Calculated properties

At the LAK on r²SCAN geometries level, an O atom (bonded to 1 In, 1 Ga and 2 Zn; 3.18 Å from the defect) at interstitial H (charge -1; as H on metal; nearest metals In at 1.8 Å, Ga at 2.2 Å, Zn at 2.3 Å, In at 3.1 Å and In at 3.3 Å) in amorphous phase of In-Ga-Zn-O with 3:1:2 cation stoichiometry (remark: such values missed their lab check; a learned potential made the glass; usually not the lowest form at this charge) shows a ¹⁷O C_Q of 2.38 MHz.
According to LAK, LiRuGa2 in Fm-3m (r2SCAN structure) has an average Fermi velocity of 8.10 ×10⁵ m/s.
According to r2SCAN meta-GGA, a freestanding 0.73 nm (111) film of W in Im-3m (8-atomic-layer-thick film) (remark: magnetic here, unlike the bulk, perhaps spuriously) has an optimized spacing between layers 1 and 2, counted from the top surface of 0.737 Å, an optimized spacing between layers 2 and 3, counted from the top surface of 0.727 Å and an optimized spacing between layers 3 and 4, counted from the top surface of 1.058 Å.
According to LC-ωPBE-D3(BJ)/SMD//B3LYP-D4, the aqueous cleavage of the Si-N bond of Si(OH)3-N(SiH3)2 (a cluster model of silicon nitride) by water (helped by HF) (3 further explicit waters, etchant at 1 mol/L, associative path) (remark: this method missed its lab check; in ωB97M-V/SMD it lies below a neighboring minimum, so is no barrier from that side) has a Gibbs free energy of TS2 (Si–N bond cleavage with H transfer) relative to the separated reactants at 25 °C of 56.0 kJ/mol.
According to DFT (PBEsol), Bi_6 on clean monoclinic HfO2(-111) (adsorption only, no surface reaction) (remark: the same calculation in r2SCAN+rVV10 missed its lab check; the flat form isn't level) has an energy of the heaped or upright form less the flat-lying form of -1.27 eV.
At the r²SCAN+rVV10 level, a tetragonal BaTiO3(001) thin film (space group P4mm) with aluminum (001) top and bottom electrodes shorted together (16 cation planes thick, ending in TiO2 below and BaO above, fcc Al strained to fit the film, abrupt single-domain model, polarized away from the top interface, planes counted from the interface that the polarization points away from) (remark: not checked against measurements; an electrode reconstructed) shows an average cation Bader charge in cation layer 13 of 1.55 e, an average cation Bader charge in cation layer 14 of 2.24 e, an average cation Bader charge in cation layer 15 of 1.56 e and an average cation Bader charge in cation layer 16 of 1.95 e.
According to r²SCAN on rescaled PBEsol geometries, a freestanding 0.69 nm (110) film of Pt in Fm-3m (5-atomic-layer-thick film) (remark: not checked against measurements) has an excess energy with respect to bulk at 0 K of 0.558 eV atom⁻¹ and an effective surface energy γ_eff at 0 K (excess energy per nominal area) of 2.03 J m⁻².
At the ωB97M-V/SMD//B3LYP-D4 level, aqueous-phase Si–C bond cleavage by H2O in a Si(OH)3-CH3 cluster model of low-k organosilicate glass (3 further explicit waters, in pure water, a second alternative to the lowest path found, dissociative path) (remark: this method missed its lab check) shows a Gibbs free energy barrier at 25 °C (largest rise from the reactants or any preceding minimum) of 209.3 kJ/mol.